According to r2SCAN, fergusonite PrNbO4 has a formation energy of -3.4 eV/atom.
According to r2SCAN, Hf5Zr6N15 (hafnium zirconium nitride) in C2/m has a formation energy of -1.7 eV/atom.
According to r2SCAN+rVV10, Ba12Ni2Bi5Te in Pm has a formation energy of -0.9 eV/atom.
According to r2SCAN, LaSI in Pbca has a formation energy of -2.2 eV/atom.